Relaxed structures from a DFT study of a Si dangling bond (backed by two N and one O) near the interface of Si4O5N2 on Si(001)

They can include metastable forms and reference structures, such as a clean host or a free molecule. Learned potentials proposed many of the starting structures, and made any amorphous part.

A reaction's end (H7N22O54SSi154, net moment 1 μB), relaxed in r2SCAN:
238
Lattice="11.5491 0 0 0 11.5491 0 -0.5436 -0.5228 28.8671" pbc="T T T"
O 10.912 7.335 0.126
O 0.404 11.325 0.32
O 3.316 11.296 0.347
Si 10.311 11.404 0.535
Si 2.203 3.538 0.64
Si 9.312 3.826 0.551
O 5.131 6.009 0.585
Si 4.556 7.521 0.659
Si 4.956 11.224 0.668
Si 5.187 3.267 0.813
Si 9.481 7.441 0.999
Si 2.263 7.578 1.04
Si 1.856 11.331 1.139
Si 9.57 1.783 1.819
O 5.553 8.048 1.838
Si 5.468 5.219 2.026
Si 1.796 5.503 2.02
Si 9.552 9.564 1.976
Si 5.489 1.452 2.139
Si 1.847 1.817 2.231
Si 9.4 5.501 2.211
Si 5.534 9.631 2.312
Si 1.82 9.409 2.405
Si 7.588 1.712 3.264
Si 11.362 1.851 3.413
Si 11.411 5.54 3.429
Si 7.4 5.588 3.394
Si 7.618 9.632 3.402
Si 3.652 5.542 3.504
Si 11.337 9.441 3.527
Si 3.701 1.712 3.634
Si 3.691 9.544 3.761
Si 7.5 3.642 4.728
Si 7.501 7.585 4.701
Si 7.583 -0.077 4.818
Si 11.356 7.479 4.814
Si 11.363 11.439 4.784
Si 3.7 3.673 4.917
Si 11.381 3.69 4.864
Si 3.696 7.488 4.881
Si 3.643 11.437 5.055
Si 9.407 7.515 6.135
Si 1.747 3.672 6.239
Si 5.647 3.663 6.211
Si 9.414 3.69 6.161
Si 1.733 7.517 6.19
Si 5.643 7.538 6.182
Si 5.659 11.418 6.221
Si 9.476 11.435 6.191
Si 1.666 11.425 6.253
Si 9.418 5.616 7.54
Si 1.706 9.464 7.53
Si 5.617 9.469 7.544
Si 9.443 9.467 7.502
Si 1.722 1.771 7.612
Si 5.626 1.759 7.59
Si 9.452 1.784 7.569
Si 1.742 5.615 7.581
Si 5.648 5.614 7.552
Si 3.678 1.746 8.916
Si 7.534 1.752 8.94
Si 3.696 5.624 8.914
Si 7.532 5.62 8.947
Si 11.351 5.621 8.925
Si 3.646 9.487 8.862
Si 7.537 9.481 8.9
Si 11.354 9.476 8.897
Si 11.361 1.772 8.956
Si 3.657 7.591 10.246
Si -0.179 -0.17 10.305
Si 3.655 -0.176 10.275
Si 7.52 -0.169 10.31
Si -0.179 3.687 10.293
Si 3.68 3.669 10.256
Si 7.518 3.673 10.272
Si -0.178 7.58 10.266
Si 7.529 7.577 10.27
Si 9.431 3.638 11.614
Si 1.767 3.652 11.632
Si 5.594 3.679 11.622
Si 1.743 7.557 11.646
Si 9.458 7.604 11.619
Si 5.581 7.659 11.597
Si 1.759 -0.177 11.679
Si 5.561 -0.167 11.65
Si 9.45 -0.162 11.674
Si 9.471 5.612 12.831
Si 5.532 5.695 12.831
Si 5.558 1.751 13.005
Si 9.435 1.753 13.048
Si 1.75 5.585 12.953
Si 1.74 1.748 13.053
Si 1.796 9.458 13.073
Si 5.61 9.52 13.1
Si 9.442 9.49 13.067
Si 7.505 5.774 14.03
Si -0.224 5.441 14.233
Si 3.693 5.674 14.292
Si -0.193 1.703 14.432
Si 7.472 1.718 14.372
Si 3.672 1.803 14.425
Si -0.162 9.42 14.393
Si 3.708 9.455 14.516
Si 7.548 9.623 14.504
Si 7.314 3.856 15.27
Si -0.14 7.363 15.518
Si 7.511 7.547 15.578
Si 3.612 3.806 15.72
Si -0.192 -0.238 15.809
Si 3.734 -0.109 15.808
Si -0.279 3.616 15.812
Si 3.727 7.47 15.862
Si 7.614 -0.021 16.048
Si 9.053 3.86 16.73
Si 5.615 4.44 16.793
Si 9.466 7.086 16.759
Si 5.769 6.793 16.946
Si 1.674 6.879 16.91
Si 1.747 0.169 17.015
H 1.728 1.666 17.012
Si 1.694 4.37 17.017
Si 5.578 -0.054 17.305
N 9.254 5.43 17.398
Si 9.668 -0.036 17.476
O 8.296 2.752 17.754
O 1.361 7.843 18.214
O 5.355 10.106 18.216
O 6.04 3.944 18.337
N 5.647 1.333 18.411
N 9.734 7.638 18.4
O 10.222 1.12 18.537
O 1.98 3.674 18.479
O 6.268 6.97 18.507
O 9.45 10.239 18.461
Si 6.897 2.585 18.59
Si 9.66 6.011 18.931
Si 1.838 -0.052 19.352
O 11.097 5.462 19.432
Si 9.364 8.938 19.416
N 3.548 -0.111 19.627
O 3.405 8.664 19.558
Si 4.419 9.937 19.559
Si 1.795 8.384 19.668
Si 4.53 1.32 19.778
N 1.036 1.489 19.927
Si 7.115 7.059 19.89
Si 10.862 1.322 20.034
Si 1.928 3.034 19.969
N 7.782 8.658 20.02
N 1.169 9.993 20.035
O 7.422 2.301 20.087
N 8.463 5.918 20.127
N 3.49 2.535 20.509
O 1.338 7.121 20.667
O 7.552 -0.311 20.813
O 1.326 4.336 20.85
Si 0.424 5.725 20.774
O 10.358 9.025 20.75
O 5.399 9.696 20.823
O 10.6 -0.005 20.913
O 10.153 2.5 20.912
H 6.123 6.832 20.942
Si 7.004 9.739 21.079
Si 7.03 1.18 21.219
Si -0.112 10.19 21.171
N 5.357 1.173 21.312
Si 9.013 5.647 21.729
N 10.755 5.889 22.02
Si 3.856 1.621 22.086
O 8.641 4.158 22.242
Si 9.23 2.658 22.264
O 7.967 1.654 22.449
O 8.094 6.684 22.573
O 7.315 9.267 22.613
O 0.543 10.361 22.658
H 0.501 3.179 22.947
S 1.814 3.133 23.201
Si 7.23 7.816 23.33
O 5.641 7.432 23.385
O 10.136 2.399 23.573
O 4.23 1.893 23.683
H 1.626 5.642 23.723
Si 10.939 6.288 23.701
O 10.655 7.883 23.938
Si 1.032 10.87 24.143
O 2.54 -0.071 24.319
H 7.077 4.388 24.314
H 1.639 2.534 24.387
N 0.86 5.745 24.378
O 3.221 8.052 24.378
O 9.693 5.586 24.483
O 0.055 0.516 24.639
Si 4.715 7.499 24.712
Si 3.663 0.964 24.917
N 7.834 7.745 24.935
Si 10.484 1.634 24.953
N 0.894 9.451 25.106
N 7.129 4.939 25.16
Si 8.391 6.086 25.32
Si 10.891 8.769 25.282
O 4.615 5.999 25.364
O 4.908 0.141 25.511
O 9.806 9.938 25.471
O 9.21 0.924 25.65
Si 2.212 8.497 25.598
O 11.039 2.774 25.948
N 5.383 8.599 25.853
Si 1.365 5.616 26.026
O 3.069 1.935 26.086
Si 7.064 8.814 26.061
N 7.289 10.532 26.067
Si 5.749 5.124 26.16
Si 8.906 11.014 26.286
O 2.463 4.458 26.372
O 1.934 7.095 26.386
O 10.9 7.836 26.599
O 2.983 9.447 26.647
Si 5.958 -0.12 26.723
N 5.107 3.655 26.783
Si 3.408 3.276 26.983
N 0.008 5.243 27.015
N 8.859 6.13 26.95
Si 4.455 9.103 27.197
O 6.501 1.284 27.323
Si -0.384 3.597 27.331
O 6.289 6.014 27.418
Si 10.448 6.496 27.4
O 7.462 8.356 27.574
Si 6.08 2.743 27.931
N 5.136 10.503 27.947
O 9.226 11.01 27.876
Si 7.621 6.768 27.961
O 0.718 2.806 28.195
O 4.337 7.88 28.227
O 9.88 3.56 28.276
O 7.427 3.444 28.487
H 1.18 7.322 28.567
N 3.189 2.967 28.701

A reaction's end (H7N22O54SSi154, net moment 1 μB), relaxed in r2SCAN:
238
Lattice="11.5491 0 0 0 11.5491 0 -0.5436 -0.5228 28.8671" pbc="T T T"
O 10.926 7.29 0.132
O 0.408 11.319 0.318
O 3.318 11.291 0.339
Si 10.314 11.38 0.533
Si 2.22 3.53 0.648
Si 9.321 3.815 0.572
O 5.152 5.998 0.593
Si 4.57 7.506 0.661
Si 4.959 11.216 0.656
Si 5.218 3.261 0.827
Si 9.49 7.418 0.996
Si 2.274 7.565 1.031
Si 1.859 11.324 1.135
Si 9.573 1.764 1.819
O 5.561 8.044 1.839
Si 5.481 5.214 2.04
Si 1.801 5.496 2.022
Si 9.56 9.543 1.974
Si 5.497 1.437 2.141
Si 1.851 1.807 2.232
Si 9.393 5.491 2.227
Si 5.539 9.629 2.308
Si 1.825 9.399 2.395
Si 7.593 1.703 3.267
Si 11.365 1.842 3.413
Si 11.413 5.534 3.43
Si 7.401 5.589 3.413
Si 7.623 9.626 3.4
Si 3.656 5.538 3.506
Si 11.344 9.431 3.526
Si 3.706 1.707 3.633
Si 3.694 9.54 3.755
Si 7.501 3.635 4.733
Si 7.502 7.588 4.71
Si 7.587 -0.084 4.819
Si 11.359 7.474 4.816
Si 11.366 11.432 4.783
Si 3.701 3.668 4.918
Si 11.383 3.683 4.863
Si 3.698 7.487 4.881
Si 3.644 11.431 5.053
Si 9.41 7.515 6.138
Si 1.748 3.669 6.239
Si 5.647 3.661 6.215
Si 9.416 3.687 6.163
Si 1.735 7.516 6.191
Si 5.641 7.539 6.187
Si 5.66 11.414 6.221
Si 9.48 11.431 6.192
Si 1.668 11.423 6.253
Si 9.417 5.616 7.541
Si 1.705 9.463 7.532
Si 5.614 9.47 7.548
Si 9.444 9.467 7.505
Si 1.72 1.769 7.612
Si 5.624 1.756 7.591
Si 9.452 1.782 7.569
Si 1.742 5.614 7.581
Si 5.646 5.613 7.554
Si 3.676 1.747 8.917
Si 7.533 1.753 8.94
Si 3.694 5.626 8.916
Si 7.53 5.623 8.948
Si 11.35 5.624 8.926
Si 3.644 9.49 8.865
Si 7.536 9.484 8.902
Si 11.353 9.479 8.899
Si 11.36 1.774 8.957
Si 3.652 7.594 10.249
Si -0.183 -0.166 10.307
Si 3.65 -0.173 10.277
Si 7.517 -0.166 10.312
Si -0.183 3.69 10.293
Si 3.676 3.671 10.257
Si 7.514 3.676 10.272
Si -0.182 7.583 10.268
Si 7.526 7.581 10.272
Si 9.427 3.644 11.614
Si 1.762 3.658 11.633
Si 5.589 3.684 11.622
Si 1.738 7.563 11.649
Si 9.454 7.61 11.622
Si 5.577 7.666 11.598
Si 1.754 -0.17 11.681
Si 5.556 -0.16 11.651
Si 9.446 -0.155 11.676
Si 9.466 5.618 12.832
Si 5.527 5.701 12.83
Si 5.552 1.757 13.006
Si 9.429 1.761 13.049
Si 1.744 5.592 12.953
Si 1.732 1.756 13.055
Si 1.789 9.466 13.076
Si 5.603 9.529 13.102
Si 9.435 9.498 13.069
Si 7.5 5.783 14.03
Si -0.23 5.448 14.235
Si 3.687 5.685 14.29
Si -0.202 1.713 14.435
Si 7.465 1.729 14.373
Si 3.664 1.812 14.425
Si -0.169 9.431 14.396
Si 3.7 9.466 14.518
Si 7.54 9.638 14.507
Si 7.306 3.866 15.27
Si -0.147 7.372 15.517
Si 7.5 7.561 15.573
Si 3.604 3.818 15.717
Si -0.208 -0.227 15.813
Si 3.721 -0.097 15.811
Si -0.287 3.625 15.818
Si 3.717 7.481 15.861
Si 7.604 -0.003 16.055
Si 9.042 3.873 16.732
Si 5.605 4.456 16.789
Si 9.454 7.104 16.753
Si 5.759 6.809 16.943
Si 1.665 6.89 16.911
Si 1.73 0.186 17.013
H 1.712 1.683 17.004
Si 1.69 4.378 17.02
Si 5.562 -0.031 17.309
N 9.241 5.448 17.389
Si 9.658 -0.016 17.488
O 8.283 2.771 17.763
O 1.35 7.861 18.21
O 5.349 10.128 18.22
O 6.026 3.967 18.335
N 5.623 1.359 18.412
N 9.718 7.657 18.395
O 1.993 3.674 18.474
O 6.256 6.988 18.504
O 9.436 10.258 18.47
O 10.216 1.136 18.551
Si 6.879 2.606 18.592
Si 9.648 6.03 18.922
Si 1.82 -0.028 19.35
O 11.089 5.486 19.414
Si 9.351 8.954 19.419
N 3.532 -0.086 19.613
O 3.392 8.687 19.552
Si 4.405 9.961 19.558
Si 1.782 8.406 19.663
Si 4.509 1.343 19.782
N 1.026 1.515 19.937
Si 7.105 7.072 19.886
Si 1.921 3.063 19.977
N 7.769 8.672 20.024
N 1.157 10.014 20.033
Si 10.85 1.341 20.054
O 7.388 2.317 20.091
N 8.452 5.93 20.116
N 3.479 2.569 20.535
O 1.321 7.147 20.665
O 7.526 -0.297 20.815
O 1.325 4.372 20.83
Si 0.415 5.742 20.758
O 10.349 9.038 20.753
O 5.38 9.71 20.826
O 10.596 0.008 20.926
O 10.122 2.503 20.93
H 6.117 6.839 20.94
Si 6.986 9.751 21.082
Si 7 1.194 21.221
Si -0.119 10.201 21.176
N 5.325 1.175 21.32
Si 9.004 5.648 21.714
N 10.745 5.886 22.002
H 2.818 0.656 22.102
Si 3.858 1.69 22.089
O 8.617 4.171 22.236
Si 9.202 2.667 22.284
O 7.923 1.674 22.451
O 8.109 6.696 22.566
O 7.3 9.27 22.615
O 0.544 10.357 22.663
S 1.502 3.123 23.272
Si 7.233 7.814 23.325
O 5.648 7.414 23.379
O 10.034 2.403 23.624
O 4.19 1.909 23.683
H 1.704 5.815 23.724
Si 10.952 6.216 23.685
O 10.74 7.811 23.975
Si 1.014 10.878 24.154
H 7.093 4.363 24.313
N 0.905 5.595 24.316
O 2.517 -0.064 24.364
O 3.229 8.042 24.357
O 9.709 5.541 24.482
O 0.018 0.503 24.636
H 1.75 2.913 24.573
Si 4.723 7.483 24.705
Si 3.649 0.977 24.923
N 7.846 7.73 24.927
Si 10.463 1.633 24.96
N 0.896 9.453 25.111
N 7.137 4.927 25.151
Si 8.404 6.067 25.309
Si 10.907 8.745 25.301
O 4.62 5.985 25.362
O 4.909 0.149 25.494
O 9.8 9.9 25.457
Si 2.217 8.495 25.572
O 9.209 0.898 25.678
N 5.388 8.581 25.846
O 11.004 2.751 25.988
Si 1.377 5.565 26.009
O 3.081 1.928 26.118
Si 7.07 8.797 26.054
N 7.287 10.513 26.057
Si 5.76 5.11 26.155
O 1.899 7.069 26.299
Si 8.909 10.983 26.284
O 2.49 4.449 26.398
O 10.909 7.841 26.637
Si 5.955 -0.132 26.706
O 2.985 9.406 26.65
N 5.126 3.643 26.791
N 8.874 6.118 26.939
Si 3.433 3.263 27.009
N 0.014 5.223 26.988
Si 4.464 9.079 27.194
O 6.5 1.263 27.324
Si -0.375 3.582 27.349
O 6.303 6 27.411
Si 10.463 6.479 27.4
O 7.468 8.34 27.568
Si 6.104 2.728 27.932
N 5.134 10.487 27.933
O 9.225 10.952 27.875
Si 7.636 6.753 27.952
O 0.756 2.804 28.186
O 4.351 7.854 28.222
O 9.931 3.589 28.35
O 7.468 3.418 28.46
H 1.207 7.298 28.548
N 3.216 2.962 28.724

A reaction's end (H7N22O54SSi154, net moment 1 μB), relaxed in r2SCAN:
238
Lattice="11.5491 0 0 0 11.5491 0 -0.5436 -0.5228 28.8671" pbc="T T T"
O 10.922 7.308 0.17
O 0.385 11.344 0.29
O 3.292 11.313 0.316
Si 10.29 11.412 0.49
Si 9.305 3.829 0.598
O 5.135 6.01 0.599
Si 4.934 11.236 0.621
Si 2.19 3.552 0.656
Si 4.559 7.521 0.655
Si 5.199 3.27 0.858
Si 9.479 7.449 1.013
Si 2.262 7.581 1.032
Si 1.834 11.344 1.113
Si 9.558 1.775 1.822
O 5.559 8.067 1.821
Si 5.467 5.233 2.048
Si 1.78 5.516 2.027
Si 9.545 9.581 1.962
Si 5.476 1.434 2.146
Si 1.827 1.818 2.228
Si 9.371 5.516 2.238
Si 5.526 9.655 2.281
Si 1.808 9.422 2.382
Si 7.576 1.713 3.266
Si 11.348 1.85 3.416
Si 7.383 5.608 3.423
Si 11.395 5.554 3.434
Si 7.607 9.652 3.387
Si 3.638 5.553 3.508
Si 11.329 9.456 3.516
Si 3.684 1.714 3.632
Si 3.681 9.561 3.736
Si 7.488 3.647 4.732
Si 7.489 7.613 4.705
Si 7.575 -0.07 4.82
Si 11.346 7.498 4.812
Si 11.356 11.444 4.789
Si 3.69 3.678 4.914
Si 11.37 3.697 4.861
Si 3.688 7.509 4.871
Si 3.632 11.44 5.053
Si 9.398 7.534 6.135
Si 9.469 -0.107 6.194
Si 1.738 3.68 6.235
Si 5.636 3.67 6.212
Si 9.405 3.698 6.161
Si 1.726 7.535 6.183
Si 5.63 7.557 6.181
Si 5.649 11.425 6.22
Si 1.66 11.432 6.256
Si 5.64 5.627 7.545
Si 9.409 5.631 7.535
Si 1.7 9.473 7.535
Si 5.608 9.482 7.549
Si 9.436 9.478 7.509
Si 1.717 1.78 7.611
Si 5.618 1.767 7.59
Si 9.445 1.793 7.57
Si 1.737 5.629 7.571
Si 3.673 1.756 8.917
Si 7.527 1.763 8.941
Si 3.691 5.637 8.907
Si 7.524 5.634 8.942
Si 11.346 5.637 8.916
Si 3.641 9.498 8.867
Si 7.529 9.492 8.906
Si 11.349 9.487 8.901
Si 11.357 1.783 8.955
Si 3.654 7.599 10.247
Si -0.182 -0.158 10.306
Si 3.653 -0.164 10.278
Si 7.515 -0.156 10.315
Si -0.183 3.705 10.284
Si 3.679 3.684 10.251
Si 7.512 3.689 10.27
Si -0.181 7.589 10.267
Si 7.523 7.586 10.275
Si 1.764 3.671 11.621
Si 5.589 3.698 11.622
Si 9.43 3.654 11.606
Si 1.742 7.566 11.646
Si 9.455 7.611 11.621
Si 5.575 7.668 11.604
Si 1.758 -0.165 11.679
Si 5.557 -0.153 11.658
Si 9.449 -0.149 11.675
Si 9.472 5.62 12.834
Si 5.526 5.707 12.846
Si 1.737 1.769 13.04
Si 5.555 1.771 13.005
Si 9.439 1.772 13.04
Si 1.752 5.595 12.955
Si 1.801 9.468 13.07
Si 5.608 9.53 13.106
Si 9.441 9.5 13.065
Si 7.507 5.787 14.035
Si -0.219 5.441 14.235
Si 3.685 5.693 14.312
Si -0.188 1.718 14.425
Si 7.477 1.742 14.363
Si 3.66 1.837 14.416
Si -0.157 9.424 14.383
Si 3.707 9.471 14.525
Si 7.551 9.632 14.506
Si 7.321 3.871 15.278
Si -0.133 7.368 15.509
Si 7.521 7.557 15.587
Si 3.604 3.823 15.744
Si -0.184 -0.232 15.788
Si 3.724 -0.071 15.789
Si -0.267 3.618 15.823
Si 3.721 7.49 15.886
Si 7.625 0.005 16.031
Si 9.065 3.862 16.734
Si 5.619 4.451 16.799
Si 9.483 7.081 16.759
Si 5.774 6.805 16.948
Si 1.66 6.897 16.932
Si 1.741 0.183 17.011
H 1.712 1.681 17.035
Si 1.692 4.386 17.059
Si 5.578 -0.005 17.263
N 9.291 5.427 17.403
Si 9.684 -0.027 17.451
O 8.301 2.762 17.762
O 5.343 10.126 18.114
O 1.298 7.853 18.229
O 6.045 3.957 18.346
N 5.656 1.346 18.423
N 9.78 7.632 18.393
O 9.48 10.243 18.435
O 10.253 1.148 18.486
O 1.971 3.716 18.542
O 6.29 6.97 18.505
Si 6.906 2.6 18.598
Si 9.713 6.007 18.936
Si 1.839 -0.046 19.348
O 3.397 8.681 19.398
Si 9.401 8.939 19.392
O 11.143 5.446 19.455
Si 4.424 9.937 19.46
N 3.562 -0.097 19.595
Si 1.802 8.388 19.669
Si 4.545 1.319 19.788
N 1.047 1.493 19.944
Si 7.154 7.055 19.877
Si 10.864 1.342 19.997
Si 1.923 3.047 20.022
N 7.825 8.654 19.994
O 7.425 2.307 20.095
N 8.502 5.918 20.12
N 1.181 10.007 20.068
N 3.496 2.54 20.551
O 1.376 7.105 20.665
O 10.371 9.024 20.74
O 5.452 9.694 20.677
O 7.573 -0.313 20.823
O 10.558 -0.002 20.823
Si 0.458 5.711 20.81
O 10.161 2.514 20.88
H 6.163 6.838 20.932
O 1.34 4.304 20.97
Si 7.028 9.727 21.034
Si 7.07 1.181 21.23
Si -0.143 10.22 21.166
N 5.383 1.178 21.34
Si 9.034 5.643 21.728
H 3.224 10.835 21.923
N 10.77 5.876 22.032
Si 3.909 1.674 22.089
O 8.652 4.154 22.229
Si 9.279 2.669 22.26
O 8.016 1.654 22.449
S 3.123 9.59 22.45
O 8.103 6.68 22.558
O 7.242 9.231 22.579
O 0.373 10.466 22.688
H 4.332 9.691 23.014
Si 7.21 7.782 23.317
O 5.628 7.359 23.399
O 10.198 2.421 23.557
O 4.015 2.09 23.672
H 1.404 4.895 23.72
Si 10.975 6.169 23.726
O 10.777 7.755 24.06
Si 0.99 10.907 24.162
N 0.874 5.487 24.346
O 2.433 0.097 24.384
H 7.108 4.343 24.371
O 3.21 7.884 24.436
O 9.669 5.531 24.468
O 0 0.513 24.719
Si 4.725 7.408 24.747
Si 3.575 1.095 24.936
N 7.828 7.73 24.918
Si 10.455 1.659 24.96
N 0.89 9.47 25.099
N 7.156 4.909 25.208
Si 8.405 6.074 25.328
Si 10.9 8.765 25.331
O 4.88 0.265 25.437
O 4.645 5.932 25.419
O 9.775 9.918 25.43
O 9.147 0.93 25.591
Si 2.181 8.469 25.57
N 5.373 8.576 25.828
O 10.937 2.788 26.001
Si 1.35 5.56 26.009
Si 7.054 8.812 26.036
N 7.249 10.535 26.014
O 3.04 1.999 26.159
Si 5.789 5.088 26.218
Si 8.876 11.017 26.233
O 1.771 7.09 26.319
O 2.501 4.508 26.448
O 2.967 9.399 26.62
Si 5.913 -0.1 26.657
O 10.869 7.925 26.711
N 5.124 3.639 26.839
N -0.006 5.252 27.021
N 8.88 6.159 26.955
Si 3.418 3.312 27.055
Si 4.443 9.082 27.17
O 6.484 1.261 27.327
Si -0.405 3.615 27.364
Si 10.465 6.523 27.433
O 6.316 6.006 27.459
O 7.451 8.373 27.556
O 9.206 11.015 27.828
N 5.092 10.512 27.883
Si 6.089 2.712 27.967
Si 7.641 6.794 27.964
O 0.741 2.832 28.182
O 4.333 7.863 28.207
O 9.916 3.608 28.383
O 7.453 3.405 28.485
H 1.2 7.31 28.548
N 3.198 2.987 28.761

A reaction's end (H7N22O54SSi154, net moment 1 μB), relaxed in r2SCAN:
238
Lattice="11.5491 0 0 0 11.5491 0 -0.5436 -0.5228 28.8671" pbc="T T T"
O 10.916 7.304 0.158
O 0.395 11.348 0.296
O 3.302 11.324 0.327
Si 10.3 11.415 0.495
Si 9.297 3.836 0.582
O 5.135 6.017 0.596
Si 4.944 11.249 0.633
Si 2.189 3.551 0.65
Si 4.562 7.529 0.662
Si 5.187 3.273 0.836
Si 9.476 7.448 1.009
Si 2.264 7.587 1.026
Si 1.843 11.35 1.122
Si 9.559 1.782 1.814
O 5.552 8.067 1.841
Si 5.465 5.23 2.04
Si 1.786 5.52 2.021
Si 9.55 9.581 1.96
Si 5.481 1.45 2.146
Si 1.832 1.825 2.233
Si 9.377 5.516 2.232
Si 5.531 9.659 2.289
Si 1.814 9.425 2.384
Si 7.581 1.72 3.266
Si 11.349 1.858 3.414
Si 7.385 5.607 3.416
Si 11.4 5.558 3.43
Si 7.614 9.654 3.389
Si 3.642 5.558 3.506
Si 11.334 9.459 3.516
Si 3.69 1.723 3.634
Si 3.685 9.568 3.741
Si 7.493 3.652 4.733
Si 7.493 7.612 4.703
Si 7.579 -0.065 4.82
Si 11.351 7.501 4.811
Si 11.358 11.45 4.787
Si 3.694 3.686 4.917
Si 11.374 3.703 4.861
Si 3.693 7.514 4.872
Si 3.636 11.448 5.055
Si 9.402 7.537 6.133
Si 9.472 -0.101 6.194
Si 1.741 3.686 6.237
Si 5.64 3.676 6.214
Si 9.409 3.705 6.163
Si 1.731 7.539 6.184
Si 5.636 7.561 6.181
Si 5.654 11.431 6.222
Si 1.662 -0.11 6.256
Si 5.645 5.633 7.548
Si 9.414 5.636 7.536
Si 1.704 9.479 7.534
Si 5.613 9.487 7.55
Si 9.44 9.483 7.508
Si 1.72 1.787 7.614
Si 5.623 1.773 7.594
Si 9.45 1.8 7.571
Si 1.741 5.635 7.574
Si 3.677 1.763 8.921
Si 7.533 1.77 8.945
Si 3.695 5.643 8.91
Si 7.529 5.641 8.944
Si 11.35 5.644 8.919
Si 3.644 9.504 8.868
Si 7.534 9.498 8.908
Si 11.353 9.493 8.901
Si 11.36 1.79 8.958
Si 3.658 7.605 10.25
Si -0.178 -0.152 10.308
Si 3.655 -0.159 10.28
Si 7.52 -0.15 10.318
Si -0.178 3.712 10.287
Si 3.683 3.691 10.257
Si 7.519 3.697 10.274
Si -0.177 7.596 10.269
Si 7.529 7.592 10.277
Si 1.766 3.679 11.627
Si 5.595 3.706 11.627
Si 9.437 3.666 11.611
Si 1.746 7.572 11.65
Si 9.46 7.618 11.625
Si 5.58 7.673 11.606
Si 1.76 -0.159 11.683
Si 5.56 -0.148 11.658
Si 9.454 -0.143 11.678
Si 9.48 5.631 12.846
Si 5.533 5.715 12.853
Si 1.739 1.776 13.045
Si 5.559 1.776 13.005
Si 9.445 1.781 13.041
Si 1.754 5.603 12.961
Si 1.802 9.474 13.075
Si 5.612 9.535 13.106
Si 9.447 9.505 13.069
Si 7.514 5.796 14.045
Si -0.212 5.456 14.252
Si 3.687 5.701 14.316
Si -0.187 1.728 14.431
Si 7.483 1.746 14.359
Si 3.665 1.846 14.418
Si -0.154 9.427 14.393
Si 3.711 9.475 14.525
Si 7.554 9.638 14.508
Si 7.321 3.872 15.276
Si -0.122 7.378 15.538
Si 7.528 7.569 15.598
Si 3.605 3.832 15.748
Si -0.185 -0.224 15.79
Si 3.731 -0.066 15.785
Si -0.262 3.628 15.834
Si 3.719 7.497 15.89
Si 7.635 0.012 16.03
Si 9.062 3.861 16.733
Si 5.622 4.46 16.799
Si 9.487 7.087 16.776
Si 5.772 6.816 16.946
Si 1.746 0.192 16.999
H 1.72 1.691 17.022
Si 1.67 6.917 16.973
Si 1.699 4.397 17.076
Si 5.59 0.011 17.253
N 9.262 5.431 17.397
Si 9.686 -0.043 17.462
O 8.304 2.768 17.773
O 5.388 10.139 18.109
O 6.049 3.972 18.346
O 1.336 7.87 18.269
N 5.655 1.362 18.412
N 9.788 7.609 18.423
O 9.493 10.218 18.437
O 10.233 1.121 18.515
O 6.269 6.987 18.509
Si 6.904 2.612 18.602
O 1.987 3.714 18.552
Si 9.679 5.978 18.941
Si 1.839 -0.053 19.329
O 3.429 8.686 19.369
Si 9.411 8.925 19.412
Si 4.443 9.955 19.434
O 11.08 5.349 19.456
N 3.565 -0.1 19.559
Si 1.836 8.368 19.746
Si 4.542 1.319 19.773
N 1.04 1.48 19.931
Si 7.137 7.063 19.877
Si 10.86 1.329 20.017
Si 1.92 3.021 20.021
N 7.826 8.653 20.003
N 1.168 10.013 20.033
O 7.403 2.316 20.106
N 8.461 5.905 20.121
N 3.485 2.514 20.562
O 1.335 7.005 20.612
O 5.441 9.696 20.682
O 7.572 -0.311 20.805
Si 0.416 5.643 20.794
O 10.379 9.028 20.763
O 10.577 0.002 20.887
O 10.142 2.505 20.884
H 6.142 6.86 20.934
O 1.299 4.245 20.981
Si 7.024 9.734 21.033
Si 7.048 1.174 21.227
Si -0.116 10.217 21.17
N 5.367 1.137 21.328
Si 8.998 5.628 21.727
N 10.734 5.848 22.022
H 4.037 8.197 22.043
H 2.886 0.52 22.076
Si 3.879 1.595 22.061
S 2.99 9.03 22.111
O 8.612 4.141 22.232
Si 9.252 2.66 22.256
O 7.996 1.639 22.451
O 8.082 6.676 22.562
O 7.249 9.241 22.578
O 0.478 10.421 22.68
Si 7.21 7.798 23.317
O 5.622 7.383 23.405
O 3.96 2.03 23.636
O 10.181 2.428 23.551
H 1.321 4.812 23.72
Si 10.955 6.162 23.707
O 10.777 7.753 24.04
Si 0.997 10.897 24.172
N 0.86 5.483 24.321
O 2.501 -0.057 24.38
H 7.079 4.363 24.354
O 3.219 7.994 24.427
O 9.651 5.536 24.466
O 0.049 0.551 24.677
Si 4.723 7.461 24.755
Si 3.582 1.039 24.913
Si 10.474 1.669 24.944
N 7.824 7.742 24.92
N 0.878 9.467 25.113
N 7.12 4.934 25.187
Si 8.386 6.079 25.323
Si 10.892 8.751 25.319
O 4.909 0.265 25.431
O 4.611 5.982 25.422
O 9.783 9.919 25.418
O 9.186 0.925 25.591
Si 2.174 8.487 25.597
N 5.376 8.605 25.846
O 10.97 2.794 25.981
Si 1.341 5.545 25.982
Si 7.059 8.825 26.044
N 7.266 10.545 26.025
O 3.03 1.956 26.127
Si 5.756 5.109 26.202
Si 8.894 11.017 26.235
O 1.79 7.071 26.283
O 2.477 4.469 26.402
Si 5.929 -0.088 26.661
O 10.867 7.907 26.695
O 2.953 9.389 26.671
N 5.104 3.646 26.812
N 8.867 6.152 26.948
Si 3.402 3.281 27.019
N -0.005 5.249 27.014
Si 4.448 9.1 27.192
O 6.497 1.281 27.317
Si -0.407 3.612 27.354
O 6.301 6.014 27.446
Si 10.455 6.511 27.423
O 7.457 8.374 27.559
O 9.229 11.011 27.826
Si 6.08 2.73 27.95
N 5.099 10.534 27.892
Si 7.631 6.789 27.961
O 0.721 2.824 28.192
O 4.362 7.879 28.226
O 9.89 3.597 28.341
O 7.431 3.433 28.489
H 1.2 7.315 28.541
N 3.186 2.977 28.733
